First-principles data

r²SCAN+SOC run on NbPt2 (Cmcm) finished: formation energy from the elements = -0.72 eV/atom